Compound	Symmetry	observed	Theory	r2SCAN band gap before spin-orbit correction [eV]
cubic trilithium bismuthide	-	band gap = 0.7 eV (thermal gap)	DFT (r2SCAN)	0.76
tetragonal BaTiNiP<sub>2</sub>	I-4m2, #119	-	DFT (r2SCAN)	0.06
Cs2SrI2Cl2	I4/mmm	-	DFT (r2SCAN)	4.90
C16H38I2N4O2	P-1	-	DFT (r2SCAN)	3.95